Task: estimate the DFT-PBEsol result for orthorhombic Ti4AgCu3 (Amm2) (under biaxial strain of +1% in the (001) plane).
Answer: density of states within about 0.2 eV of the Fermi energy 0.608 states/eV per atom, E_strained − E_unstrained 1.368 meV atom⁻¹ and direction-averaged in-plane stress σip (positive for tension) 1.658 GPa

Task: estimate the HSEsol result for trigonal Ca3O2Se (P-3m1).
Answer: calculated bandgap energy 2.26 eV

Task: estimate the DFT-PBE result for rhombohedral Lu2Pt8GaSb (R3m).
Answer: volume per atom 18.3 Å³ per atom

Q: What does MS2 give for MoPt2-type VNi2 (-3% [010] uniaxial strain, lateral dimensions fixed)?
A: The density of states within about 0.2 eV of the Fermi energy is 0.795 states/eV per atom and the mean carrier speed at the Fermi energy is 3.587 10⁵ m/s.

Task: estimate the DFT-PBE result for CdZnS2 (P-4m2) (-0.5% biaxial strain in the (110) plane).
Answer: a-axis length 4.003 angstrom, lattice parameter c 5.717 angstrom, ρ 4.386 g/cm³, nearest-neighbor distance averaged over all atoms 2.420 angstrom, shortest Zn nearest-neighbour distance 2.377 angstrom and first-shell Zn bond distance (max.) 2.377 angstrom

Task: estimate the SevenNet-0 (machine-learned potential) result for hexagonal V4C2AsCl (P-6m2).
Answer: volume per atom 12.6 Å³ per atom

Task: estimate the DFT-r2SCAN result for tetragonal K2SnCl6 (P4/mnc) (-1.5% uniaxial strain along [001]).
Answer: avg. transverse strain εT 0.562 %

Task: estimate the DFT (LDA) result for monoclinic Cd6S3Se2Te (Cm) (uniaxial strain ∥ [100]: -1%).
Answer: first-shell Cd bond distance (max.) 2.749 angstrom and avg. transverse strain εT 0.371 %

Q: What does MACE-MPA-0 (machine-learned potential) give for ZnGeN2 (R3m)?
A: The ΔEf is -0.08 eV atom⁻¹.

Task: estimate the PET-OMat-S (machine-learned potential) result for cubic CoHfF6 (Fm-3m).
Answer: frequency of the lowest Γ-point optical mode (negative values denote imaginary frequencies) 12.97 cm-1

Task: estimate the LAK result for Y2O2Se (P-3m1) (-1% uniaxial strain along [0001]).
Answer: volume per atom 17.7 Å³ per atom

Q: What does r2SCAN+D3(BJ) give for chalcopyrite silver indium selenide?
A: The calculated bandgap energy is 0.41 eV.
As measured, it has a band gap of 1.24 eV (chalcopyrite).